When Si at the C position (Si$_{\mathrm{C}}$) (next to 3 Hf and 3 Zr) in ordered Hf$_{1.5}$Zr$_{0.5}$CN (space group R3m) (1 in 8) is calculated with r2SCAN meta-GGA, the density of states N(E) averaged over approximately E$_{F}$ ± 0.4 eV is 0.232 states/eV per atom.